DFT-PBE run on Mg3Zn5O8 [Pm], +2% biaxial strain in the (001) plane, other dimensions held finished: mean nearest-neighbour (NN) spacing = 1.999 Å, minimum first-shell coordination distance d_min of Mg = 1.994 Å, maximum distance from Mg to its first-shell neighbors = 2.039 Å